Simulation summary

- Mn4PbCr3O12 (Im-3): r²SCAN net magnetic moment 1.20 μB/atom
- Cd2Fe2O5 (Cc): PBE+U largest spin moment on one atom 4.250 μB